First-principles data

compound; system; theory; remark; adsorption energy (negative if bound) [eV]
1,3-dimethylimidazol-2-ylidene adsorbed on bare Cu2O(111); coverage 0.81 per nm², intact; rev-vdW-DF2//r²SCAN+rVV10; at best metastable, as a reacted form is lower in r2SCAN+rVV10; -2.45